First-principles data

Formula & Symmetry & Method & Mean distance from the Sn site to its 12 nearest neighbours [Å] \\
\hline
Sn$_6$WTi & C2/m, No. 12 & PBE & 3.225 \\